{"formula": "amorphous SiO2 with 4.1 Si-CH3 per nm²", "case": "etch step (*O)3Si(CH3) + HF(g) → (*O)2SiF(CH3) + *OH (HF breaking the Si-O back bond), at the Si that starts bonded to O at 1.61, O at 1.64, O at 1.66 and C at 1.84 Å, whose 1.66 Å bond breaks, 1.45 nm² cell", "xc": "rev-vdW-DF2//r²SCAN+rVV10", "remark": "not checked against measurements; may include the release of crowding strain; one patch of a glass that a learned potential made; one site of one small amorphous model", "E_rxn (product minus isolated reactants) [eV]": -1.62}
{"formula": "bare Mo(110)", "case": "reaction TiCl2* → TiCl* + Cl* (further dissociation; following TiCl4 → TiCl3* + Cl* and then TiCl3* → TiCl2* + Cl*; the grafted Ti is bonded to four Mo of the surface), 1.12 nm² cell", "xc": "rev-vdW-DF2//r²SCAN+rVV10", "remark": "not checked against measurements; the initial surface has a lower form", "energy change of the reaction [eV]": 0.06, "reaction energy into the product at the optimal site identified [eV]": -0.01}
{"formula": "decomposition of surface-bound C2H2 to 2 surface-bound CH fragments on the Ru(10-11) facet", "xc": "r²SCAN+rVV10//rev-vdW-DF2", "remark": "not checked against measurements", "surface reaction energy ΔE, each adsorbate in its own cell [eV]": -1.32}
{"formula": "decomposition of adsorbed IrCl to Ir and Cl adatoms on Ir(111) precovered with 16.5 × 10¹⁴ Si atoms/cm²", "case": "1.03 nm² cell", "xc": "RPBE//rev-vdW-DF2", "remark": "this method puts whole depositions too far uphill; the surface itself rearranges; the layer rearranges into a lower form than its reference; an adsorbed state may be short-lived; the layer has a lower arrangement that the search missed; the layer is metastable", "surface reaction energy ΔE, each adsorbate in its own cell [eV]": -0.57}
{"formula": "(2×1) Si(100) with F on every dimer atom, one each", "case": "etch step (*Si)2(*SiF)GeF + F2(g) → (*Si)(*SiF)GeF2 + *SiF (F2 breaking the Ge-Si back bond; Ge in place of the reacting Si atom), 1.18 nm² cell", "xc": "RPBE//r²SCAN+rVV10", "remark": "not checked against measurements", "energy change from the separated reactants to the product [eV]": -5.38}
{"formula": "the reaction WO(OH)Cl2* → WOCl2* + OH* on W(110)", "xc": "optB88-vdW//rev-vdW-DF2", "remark": "this method puts whole depositions too far uphill", "surface reaction energy ΔE, each adsorbate in its own cell [eV]": -0.07}
{"formula": "amorphous HfO2 surface bearing 6.7 OH groups per nm²", "case": "reaction ZrCl4 → ZrCl3* + Cl*, 1.19 nm² cell", "xc": "optB88-vdW//r²SCAN+rVV10", "remark": "not checked against measurements; one patch of a glass that a learned potential made", "ΔE, separated reactants → adsorbed products [eV]": -2.07}
{"formula": "the reaction RhCl(CO)2* + Al* → Rh(CO)2* + AlCl* on Rh(111)", "xc": "optB88-vdW//rev-vdW-DF2", "remark": "this method puts whole depositions too far uphill", "surface reaction energy ΔE, each adsorbate in its own cell [eV]": -0.75}